DFT results

| crystal | system | theory | remark | Bader charge of Ga (ground state) [e] | change in the Bader charge of Ga (from the perfect crystal) [e] |
|---|---|---|---|---|---|
| monoclinic gallia | V_O-Li_Ga pair, charge -2, on the O site with 3 Ga at 1.84 to 1.94 Å and the Ga site with 6 O at 1.94 to 2.07 Å, atom: Ga with 3 O at 1.90 to 1.95 Å and 1 Ga at 2.46 Å, 1.6 Å from the defect | r2SCAN | the vacancy's electrons may be shared out unevenly | 1.30 | -0.61 |